Computed values

## (101) surface of α-cristobalite SiO2 with a single-silanol density of 4.9 nm⁻², C atom (in C12H15Hf; bonded to 3 H and C; one of 2 alike) of the adsorbed product of the step O-Hf(MeCp)2(OMe)* → O-HfH(MeCp)2* + H2C=O (earlier: Hf(MeCp)2Me(OMe) binds at O-H and loses Me as CH4), θ = 0.61 nm⁻²
HSE06 ΔSCF on r2SCAN+rVV10 geometries results
remark: its lab check passed, but had no case like this; the product may have lower forms
C 1s binding energy (referenced to the vacuum level of the adsorbate-free surface, calibrated to one measured line): 290.65 eV